Computed values

[B3LYP-D4/C-PCM with 12 explicit outer waters] [Au(C3H2O4)(OH)(H2O)](aq), square planar, singlet, ligand bound by 2 carboxyl O; ligand, in any protonation state: malonate: mean bond length from Au to the ligand's carboxyl O = 2.004 Å, mean bond length from Au to hydroxide = 1.973 Å, mean bond length from Au to water = 2.019 Å, number of hydrogen bonds donated to the outer waters = 3, number of hydrogen bonds accepted from the outer waters = 4